Simulation summary

[r2SCAN with HSE06 band edges] S3TaTl (#62), native S interstitial (S_i), Δμ at the growth limit of lowest defect ΔH_f (remark: further charges may be stable): E_form (E_F at midgap) = 0.74 eV
[DFT (r2SCAN)] Tl2TiF6 (P-3m1), (10-10) surface, ending in Tl over F: directionally averaged tensile surface stress = 0.4 N/m
[r2SCAN with HSE06 band edges] As6O24SrZr4 (#148), substitutional Li on the Sr site (Li_Sr): FWHM at room temperature of the luminescence from electron capture by a centre of charge 0 = 0.83 eV
[r2SCAN with HSE06 band edges] ilmenite-type MgO3Si, Mg-site vacancy (V_Mg): double acceptor level (2−/−) above E_v = 2.56 eV, double acceptor level (2−/−) below E_c = 5.58 eV
[DFT (r2SCAN)] Ni2Sc2Si3 (#63), neutral Si-site vacancy (V_Si), Wyckoff site 8f, x = 0, y = 0.43, z = 0.07, Si-rich chemical potential: E_form = 2.14 eV
[hybrid DFT (HSE06)] KPO3 (P21/c), interstitial K (remark: further charges may be stable): donor level (0/+) above E_v = 6.17 eV, donor level (0/+) below E_c = 0.87 eV
[hybrid DFT (HSE06)] MgO, substitutional B on the Mg site (B_Mg): ZPL energy for hole capture by the 0 charge state = 5.66 eV, Franck–Condon shift for hole capture at charge 0 = 1.97 eV, free-to-bound emission peak (radiative hole capture, initial q = 0) = 3.69 eV, emission bandwidth at room temperature for hole capture by a center of charge 0 = 1.00 eV
[r2SCAN+rVV10] Bi3SbTe6 (#11): shortest Sb–Te bond length = 2.84 Å, shortest Bi–Te bond length = 2.93 Å
[DFT (r2SCAN)] Ca2IN (#194), (10-12) facet, a half layer of Ca termination above CaI, from the bulk band edges: electron affinity (EA) = 0.99 eV
[hybrid DFT (HSE06)] ZnBe3O4 (I-42m), (103) surface, ending in half a plane of O over Zn, from the bulk band edges: electron affinity (EA) = 1.20 eV
[r2SCAN with HSE06 band edges] beta-NOTa, N on the O site (N_O), Δμ at the growth limit of lowest defect ΔH_f (remark: further charges may be stable): E_form at the VBM (q = +3) = -1.04 eV, E_form at the VBM (q = +2) = 0.17 eV, E_form at the VBM (q = +1) = 1.18 eV, E_form at the VBM (q = 0) = 2.04 eV, E_form at the VBM (q = -1) = 2.98 eV
[r2SCAN with HSE06 band edges] C (Fd-3m), Au on C's site, in the growth that favours it most: E_form (E_F at midgap) = 15.82 eV
[hybrid DFT (HSE06)] BeCdS2 (#33), substitutional F on the S site (F_S), at (0.05, 0.6, 0.66), Wyckoff 4a (remark: further charges may be stable): transition level (−/+) above E_v = 2.40 eV, transition level (−/+) below E_c = 1.19 eV
[PBE0] rutile SnO2 (P42/mnm), Zn on Sn's site next to Zn on Sn's site: association energy for (Zn_Sn–Zn_Sn) (q = -3) formed from Zn_Sn (q = -2) + Zn_Sn (q = -1) (isolated defects minus complex) = -0.01 eV
[DFT (r2SCAN)] h-BN (P63/mmc), Al on B's site next to a vacancy of N: donor level (0/+) above E_v = 2.20 eV
[DFT (r2SCAN)] AuGa2Ti (#123), (100) facet, TiGa termination above AuGa: work function = 3.98 eV